Computed values

compound & symmetry & case & method & remark & result \\
\hline
NiB & Cmcm & (010) surface & RPBE & - & DFT-RPBE adsorption energy E_ads of C 3.01 eV; DFT-RPBE adsorption energy E_ads of O -0.15 eV; difference in energy of adsorption (C minus O) at the GGA-RPBE level 3.16 eV \\
Y2Pt2Pb & P4/mbm & (201) surface & RPBE & - & DFT-RPBE adsorption energy E_ads of C 3.33 eV; CH₃ adsorption energy (RPBE) 0.70 eV; RPBE-calculated ΔE_ads(C) − ΔE_ads(CH₃) 2.63 eV \\
Mg4Rh7P6 & Im-3m & (111) surface & RPBE & - & DFT-RPBE adsorption energy E_ads of C 3.50 eV \\
Bi₃Ho₃Ni & I-4m2 & (001) surface plane & RPBE & - & DFT-RPBE adsorption energy E_ads of C 4.00 eV; CH₃ adsorption energy (RPBE) 1.21 eV; RPBE-calculated ΔE_ads(C) − ΔE_ads(CH₃) 2.79 eV \\
Au₂LuPd & P4/mmm & (111) surface plane & RPBE & relaxed again to a volume 9% larger than its try's & DFT-RPBE adsorption energy E_ads of C 4.23 eV; CH₃ adsorption energy (RPBE) 1.10 eV; RPBE-calculated ΔE_ads(C) − ΔE_ads(CH₃) 3.12 eV \\
DyPt2Ge2 & P4/nmm & (112) surface & RPBE & - & DFT-RPBE adsorption energy E_ads of C 3.35 eV; CH₃ adsorption energy (RPBE) 0.54 eV; RPBE-calculated ΔE_ads(C) − ΔE_ads(CH₃) 2.82 eV \\
CuInNi₃Tb & R3m & (10-11) surface plane & RPBE & - & DFT-RPBE adsorption energy E_ads of C 2.33 eV \\
Ni₄SiSm & Cmmm & (110) surface plane & RPBE & - & DFT-RPBE adsorption energy E_ads of C 1.68 eV; DFT-RPBE adsorption energy E_ads of O -1.81 eV; difference in energy of adsorption (C minus O) at the GGA-RPBE level 3.49 eV \\